Simulation summary

Compound  System  Method  Remark  Result
neutral Ge–Si bond hydrolysis in Ge(SiH3)2F–SiH3 (SiGe cluster model) in water  3 further explicit waters, in pure water, an alternative to the lowest path found, direct path with no adduct  ωB97M-V/C-PCM//B3LYP-D4  this method missed its lab check; ωB97M-V's barriers for Ge and SiGe are far above those from measured etch rates  activation free energy at 25 °C (largest rise from the reactants or any earlier minimum) 177.4 kJ/mol
the aqueous cleavage of the Si-O bond of Si(OSiH3)(OH)2-OSiH3 (a cluster model of SiO2) by HF  2 further explicit waters, etchant at 1 mol/L, associative path  r2SCAN-D4/SMD//B3LYP-D4  this method missed its lab check  activation free energy at 25 °C (largest rise from the reactants or any earlier minimum) 55.2 kJ/mol; log10 of the per-bond transition state theory rate in s⁻¹ at 25 °C in 1 M etchant 3.1
Si–Ge bond oxidation in SiH(SiH3)2-GeH3 (SiGe cluster model) by aqueous H2O2  3 further explicit waters, etchant at 1 mol/L, multistep oxidation  ωB97M-V/C-PCM//B3LYP-D4  this method missed its lab check; ωB97M-V's barriers for Ge and SiGe are far above those from measured etch rates  activation free energy at 25 °C (largest rise from the reactants or any earlier minimum) 144.6 kJ/mol; log10 of the per-bond transition state theory rate in s⁻¹ at 25 °C in 1 M etchant -12.5
Zr–O bond cleavage in Zr(OH)2F-OZr(OH)3 (a cluster model of ZrO2) by H2O2 in aqueous solution with the reagent's O–O bond left intact  3 further explicit waters, etchant at 1 mol/L, an alternative to the lowest path found, a path on which the metal first binds the new group  ωB97M-V/C-PCM//B3LYP-D4  this method missed its lab check; rough, as a constrained structure stands in for a saddle; the metal has fewer neighbors than in many solids, so may react far more easily than its film; the metal may hold too few waters; ωB97M-V's barriers on metals are below measured ones; forms with a further bridge, which can be much lower, were left out  activation free energy at 25 °C (largest rise from the reactants or any earlier minimum) 127.9 kJ/mol
aqueous Si(OH)3-Cl + HF2⁻ reaction (Si-Cl bond broken)  3 further explicit waters, etchant at 1 mol/L, associative path  PBE0-D3(BJ)/SMD//B3LYP-D4  this method missed its lab check  activation free energy at 25 °C (largest rise from the reactants or any earlier minimum) 34.4 kJ/mol; log10 of the per-bond transition state theory rate in s⁻¹ at 25 °C in 1 M etchant 6.8
attack of H3PO4(aq) that breaks the Si–N bond of Si(NH2)F2-NHSiH3 (a cluster representing silicon nitride)  3 further explicit waters, etchant at 1 mol/L, associative path  ωB97M-V/C-PCM//B3LYP-D4  this method missed its lab check; probably overstates the barrier, as another protonated group would leave first; ωB97M-V's Si-N barriers are far below those from measured etch rates  activation free energy at 25 °C (largest rise from the reactants or any earlier minimum) 47.8 kJ/mol; log10 of the per-bond transition state theory rate in s⁻¹ at 25 °C in 1 M etchant 4.4
wet-etch step in which aqueous HF and H3O⁺ together break the Ge-O bond of the SiGe oxide model Ge(OH)3-OSi(OH)3  3 further explicit waters, etchant at 1 mol/L, its parts already together, an alternative to the lowest path found, associative path  PBE0-D3(BJ)/SMD//B3LYP-D4  this method missed its lab check  activation free energy at 25 °C (largest rise from the reactants or any earlier minimum) 35.4 kJ/mol
nucleophilic cleavage by F⁻ of the Si–N bond in the Si(NH2)3-NHSiH3 cluster model of Si3N4 in aqueous media  3 further explicit waters, etchant at 1 mol/L, associative path  LC-ωPBE-D3(BJ)/SMD//B3LYP-D4  this method missed its lab check; ωB97M-V's Si-N barriers are far below those from measured etch rates  activation free energy at 25 °C (largest rise from the reactants or any earlier minimum) 93.7 kJ/mol; log10 of the per-bond transition state theory rate in s⁻¹ at 25 °C in 1 M etchant -3.6
aqueous cleavage of the Si-O bond of Si(OH)3-OAs(OH)2 (a cluster model of arsenic-doped oxide) by F⁻  3 further explicit waters, etchant at 1 mol/L, associative path  PBE0-D3(BJ)/SMD//B3LYP-D4  this method missed its lab check  activation free energy at 25 °C (largest rise from the reactants or any earlier minimum) 44.4 kJ/mol; log10 of the per-bond transition state theory rate in s⁻¹ at 25 °C in 1 M etchant 5.0
aqueous cleavage of the Ga-O bond of Ga(OH)2(H2O)-OZn(OH)(H2O)2 (a cluster model of an oxide of In, Ga, Zn or Sn, such as IGZO or ITO) by HF2⁻  3 further explicit waters, etchant at 1 mol/L, a path on which the metal first binds the new group  LC-ωPBE-D3(BJ)/SMD//B3LYP-D4  this method missed its lab check; the metal has fewer neighbors than in many solids, so may react far more easily than its film; the metal may hold too few waters; ωB97M-V's barriers on metals are below measured ones; forms with a further bridge, which can be much lower, were left out  ΔG‡ at 25 °C (maximum rise in G from the reactants or any prior on- or off-path minimum) 24.7 kJ/mol; log10 of the per-bond transition state theory rate in s⁻¹ at 25 °C in 1 M etchant 8.5
Hf silicate Si-O scission by F⁻(aq) (cluster model Si(OH)3-OHf(OH)3)  3 further explicit waters, etchant at 1 mol/L, an alternative to the lowest path found, associative path  ωB97M-V/C-PCM//B3LYP-D4  this method missed its lab check; the metal has fewer neighbors than in many solids, so may react far more easily than its film; the metal may hold too few waters; forms with a further bridge, which can be much lower, were left out  activation free energy at 25 °C (largest rise from the reactants or any earlier minimum) 64.9 kJ/mol
attack of H2SO4(aq) that breaks the Si–N bond of Si(NH2)3-N(SiH3)2 (a cluster representing silicon nitride)  3 further explicit waters, etchant at 1 mol/L, its parts already together, an alternative to the lowest path found, associative path  ωB97M-V/SMD//B3LYP-D4  this method missed its lab check; ωB97M-V's Si-N barriers are far below those from measured etch rates  activation free energy at 25 °C (largest rise from the reactants or any earlier minimum) 83.3 kJ/mol